Computed values

[scalar-relativistic r²SCAN] an isolated pair of neutral B and Ir atoms, lowest electronic state found: excitation energy from the lowest to the next electron configuration found at 0.2 Å = 0.02 eV, excitation energy from the lowest to the next electron configuration found at 0.25 Å = 0.08 eV, excitation energy from the lowest to the next electron configuration found at 0.3 Å = 0.33 eV, excitation energy from the lowest to the next electron configuration found at 0.35 Å = 0.74 eV, excitation energy from the lowest to the next electron configuration found at 0.9 Å = 0.42 eV, excitation energy from the lowest to the next electron configuration found at 1.2 Å = 0.98 eV
[scalar-relativistic r²SCAN] pair of neutral Ti and Kr atoms in vacuum, lowest electronic state found: excitation energy from the lowest to the next electron configuration found at 1.1 Å = 0.40 eV, excitation energy from the lowest to the next electron configuration found at 1.2 Å = 0.49 eV, excitation energy from the lowest to the next electron configuration found at 1.3 Å = 0.25 eV, excitation energy from the lowest to the next electron configuration found at 1.4 Å = 0.03 eV, excitation energy from the lowest to the next electron configuration found at 1.5 Å = 0.03 eV, excitation energy from the lowest to the next electron configuration found at 1.6 Å = 0.02 eV
[scalar-relativistic r²SCAN] pair of neutral Si and Hf atoms in vacuum, lowest electronic state found: excitation energy from the lowest to the next electron configuration found at 1.1 Å = 0.35 eV, excitation energy from the lowest to the next electron configuration found at 1.2 Å = 0.23 eV, excitation energy from the lowest to the next electron configuration found at 1.3 Å = 0.08 eV, excitation energy from the lowest to the next electron configuration found at 1.4 Å = 0.11 eV, excitation energy from the lowest to the next electron configuration found at 1.5 Å = 0.22 eV, excitation energy from the lowest to the next electron configuration found at 1.6 Å = 0.01 eV
[scalar-relativistic r²SCAN] pair of neutral Fe and Cu atoms in vacuum, lowest electronic state found: excitation energy from the lowest to the next electron configuration found at 0.7 Å = 0.62 eV, excitation energy from the lowest to the next electron configuration found at 0.8 Å = 0.81 eV, excitation energy from the lowest to the next electron configuration found at 0.9 Å = 0.69 eV, excitation energy from the lowest to the next electron configuration found at 1 Å = 0.45 eV, excitation energy from the lowest to the next electron configuration found at 1.1 Å = 0.37 eV, excitation energy from the lowest to the next electron configuration found at 1.2 Å = 0.12 eV
[scalar-relativistic r²SCAN] pair of neutral Na and Mo atoms in vacuum, lowest electronic state found: excitation energy from the lowest to the next electron configuration found at 0.2 Å = 0.69 eV, excitation energy from the lowest to the next electron configuration found at 0.25 Å = 0.36 eV, excitation energy from the lowest to the next electron configuration found at 0.3 Å = 0.38 eV, excitation energy from the lowest to the next electron configuration found at 0.35 Å = 0.15 eV, excitation energy from the lowest to the next electron configuration found at 0.4 Å = 0.42 eV, excitation energy from the lowest to the next electron configuration found at 0.6 Å = 0.29 eV
[scalar-relativistic r²SCAN] pair of neutral He and W atoms in vacuum, lowest electronic state found: excitation energy from the lowest to the next electron configuration found at 1.4 Å = 0.34 eV, excitation energy from the lowest to the next electron configuration found at 1.5 Å = 0.07 eV, excitation energy from the lowest to the next electron configuration found at 1.6 Å = 0.17 eV, excitation energy from the lowest to the next electron configuration found at 1.8 Å = 0.55 eV, excitation energy from the lowest to the next electron configuration found at 2 Å = 0.75 eV, excitation energy from the lowest to the next electron configuration found at 2.2 Å = 0.81 eV
[scalar-relativistic r²SCAN] an isolated pair of neutral Cr and W atoms, lowest electronic state found: excitation energy from the lowest to the next electron configuration found at 0.7 Å = 0.12 eV, excitation energy from the lowest to the next electron configuration found at 0.8 Å = 0.98 eV, excitation energy from the lowest to the next electron configuration found at 1.1 Å = 0.96 eV, excitation energy from the lowest to the next electron configuration found at 1.2 Å = 0.88 eV, excitation energy from the lowest to the next electron configuration found at 1.3 Å = 0.90 eV
[scalar-relativistic r²SCAN] pair of neutral Na and Sb atoms in vacuum, lowest electronic state found: excitation energy from the lowest to the next electron configuration found at 0.2 Å = 0.94 eV, excitation energy from the lowest to the next electron configuration found at 0.25 Å = 0.94 eV, excitation energy from the lowest to the next electron configuration found at 0.3 Å = 0.23 eV, excitation energy from the lowest to the next electron configuration found at 1 Å = 0.76 eV, excitation energy from the lowest to the next electron configuration found at 1.1 Å = 0.56 eV, excitation energy from the lowest to the next electron configuration found at 1.2 Å = 0.45 eV
[scalar-relativistic r²SCAN] pair of neutral K and Se atoms in vacuum, lowest electronic state found: excitation energy from the lowest to the next electron configuration found at 0.2 Å = 0.74 eV, excitation energy from the lowest to the next electron configuration found at 0.25 Å = 0.53 eV, excitation energy from the lowest to the next electron configuration found at 0.4 Å = 0.90 eV, excitation energy from the lowest to the next electron configuration found at 0.45 Å = 0.02 eV, excitation energy from the lowest to the next electron configuration found at 0.5 Å = 0.22 eV, excitation energy from the lowest to the next electron configuration found at 0.6 Å = 0.01 eV
[scalar-relativistic r²SCAN] pair of neutral As and Re atoms in vacuum, lowest electronic state found: excitation energy from the lowest to the next electron configuration found at 0.35 Å = 0.11 eV, excitation energy from the lowest to the next electron configuration found at 0.4 Å = 0.29 eV, excitation energy from the lowest to the next electron configuration found at 0.5 Å = 0.55 eV, excitation energy from the lowest to the next electron configuration found at 1.2 Å = 0.29 eV, excitation energy from the lowest to the next electron configuration found at 1.3 Å = 0.12 eV, excitation energy from the lowest to the next electron configuration found at 1.4 Å = 0.07 eV
[scalar-relativistic r²SCAN] an isolated pair of neutral Mg and Cu atoms, lowest electronic state found: excitation energy from the lowest to the next electron configuration found at 1.3 Å = 0.56 eV, excitation energy from the lowest to the next electron configuration found at 1.4 Å = 0.74 eV, excitation energy from the lowest to the next electron configuration found at 1.5 Å = 0.90 eV
[scalar-relativistic r²SCAN] pair of neutral N and I atoms in vacuum, lowest electronic state found: excitation energy from the lowest to the next electron configuration found at 0.4 Å = 0.34 eV, excitation energy from the lowest to the next electron configuration found at 0.6 Å = 0.76 eV, excitation energy from the lowest to the next electron configuration found at 0.8 Å = 0.73 eV, excitation energy from the lowest to the next electron configuration found at 0.9 Å = 0.20 eV
[scalar-relativistic r²SCAN] pair of neutral Lu and Bi atoms in vacuum, lowest electronic state found: excitation energy from the lowest to the next electron configuration found at 2.4 Å = 0.63 eV, excitation energy from the lowest to the next electron configuration found at 2.6 Å = 0.20 eV
[scalar-relativistic r²SCAN] pair of neutral Ge and Mo atoms in vacuum, lowest electronic state found: excitation energy from the lowest to the next electron configuration found at 1.3 Å = 0.01 eV, excitation energy from the lowest to the next electron configuration found at 1.4 Å = 0.82 eV, excitation energy from the lowest to the next electron configuration found at 1.8 Å = 0.21 eV, excitation energy from the lowest to the next electron configuration found at 2 Å = 0.27 eV, excitation energy from the lowest to the next electron configuration found at 2.2 Å = 0.12 eV
[scalar-relativistic r²SCAN] pair of neutral P and Lu atoms in vacuum, lowest electronic state found: excitation energy from the lowest to the next electron configuration found at 0.9 Å = 0.57 eV, excitation energy from the lowest to the next electron configuration found at 1 Å = 0.45 eV, excitation energy from the lowest to the next electron configuration found at 1.1 Å = 0.70 eV, excitation energy from the lowest to the next electron configuration found at 1.2 Å = 0.10 eV, excitation energy from the lowest to the next electron configuration found at 1.3 Å = 0.34 eV, excitation energy from the lowest to the next electron configuration found at 1.4 Å = 0.28 eV
[scalar-relativistic r²SCAN] an isolated pair of neutral Zr and Cs atoms, lowest electronic state found: excitation energy from the lowest to the next electron configuration found at 1.2 Å = 0.18 eV, excitation energy from the lowest to the next electron configuration found at 1.3 Å = 0.11 eV, excitation energy from the lowest to the next electron configuration found at 1.4 Å = 0.33 eV, excitation energy from the lowest to the next electron configuration found at 1.5 Å = 0.10 eV, excitation energy from the lowest to the next electron configuration found at 1.6 Å = 0.11 eV, excitation energy from the lowest to the next electron configuration found at 1.8 Å = 0.16 eV
[scalar-relativistic r²SCAN] pair of neutral Ar and Sr atoms in vacuum, lowest electronic state found: excitation energy from the lowest to the next electron configuration found at 1.2 Å = 0.13 eV, excitation energy from the lowest to the next electron configuration found at 1.3 Å = 0.49 eV
[scalar-relativistic r²SCAN] pair of neutral In and Lu atoms in vacuum, lowest electronic state found: excitation energy from the lowest to the next electron configuration found at 2.6 Å = 0.77 eV
[scalar-relativistic r²SCAN] pair of neutral In and I atoms in vacuum, lowest electronic state found: excitation energy from the lowest to the next electron configuration found at 0.6 Å = 0.17 eV, excitation energy from the lowest to the next electron configuration found at 0.7 Å = 0.70 eV, excitation energy from the lowest to the next electron configuration found at 0.9 Å = 0.52 eV
[scalar-relativistic r²SCAN] pair of neutral F and Cd atoms in vacuum, lowest electronic state found: excitation energy from the lowest to the next electron configuration found at 0.2 Å = 0.24 eV, excitation energy from the lowest to the next electron configuration found at 0.25 Å = 0.08 eV, excitation energy from the lowest to the next electron configuration found at 0.3 Å = 0.01 eV, excitation energy from the lowest to the next electron configuration found at 0.35 Å = 0.26 eV, excitation energy from the lowest to the next electron configuration found at 0.45 Å = 0.29 eV, excitation energy from the lowest to the next electron configuration found at 0.5 Å = 0.85 eV
[scalar-relativistic r²SCAN] pair of neutral Cs and Ta atoms in vacuum, lowest electronic state found: excitation energy from the lowest to the next electron configuration found at 1.8 Å = 0.89 eV, excitation energy from the lowest to the next electron configuration found at 2 Å = 0.32 eV, excitation energy from the lowest to the next electron configuration found at 2.2 Å = 0.10 eV, excitation energy from the lowest to the next electron configuration found at 2.4 Å = 0.13 eV, excitation energy from the lowest to the next electron configuration found at 2.6 Å = 0.03 eV, excitation energy from the lowest to the next electron configuration found at 2.8 Å = 0.20 eV
[scalar-relativistic r²SCAN] pair of neutral Cd and Hg atoms in vacuum, lowest electronic state found: excitation energy from the lowest to the next electron configuration found at 1.5 Å = 0.15 eV, excitation energy from the lowest to the next electron configuration found at 1.6 Å = 0.31 eV, excitation energy from the lowest to the next electron configuration found at 1.8 Å = 0.93 eV
[scalar-relativistic r²SCAN] single gas-phase pair of neutral Kr atoms, lowest electronic state found: excitation energy from the lowest to the next electron configuration found at 0.4 Å = 0.92 eV, excitation energy from the lowest to the next electron configuration found at 0.6 Å = 0.82 eV, excitation energy from the lowest to the next electron configuration found at 0.7 Å = 0.74 eV, excitation energy from the lowest to the next electron configuration found at 0.8 Å = 0.67 eV, excitation energy from the lowest to the next electron configuration found at 0.9 Å = 0.59 eV, excitation energy from the lowest to the next electron configuration found at 1 Å = 0.15 eV
[scalar-relativistic r²SCAN] pair of neutral Mo and Ba atoms in vacuum, lowest electronic state found: excitation energy from the lowest to the next electron configuration found at 0.45 Å = 0.82 eV, excitation energy from the lowest to the next electron configuration found at 0.5 Å = 0.01 eV, excitation energy from the lowest to the next electron configuration found at 0.6 Å = 0.38 eV, excitation energy from the lowest to the next electron configuration found at 0.7 Å = 0.81 eV, excitation energy from the lowest to the next electron configuration found at 1.2 Å = 0.12 eV, excitation energy from the lowest to the next electron configuration found at 1.3 Å = 0.27 eV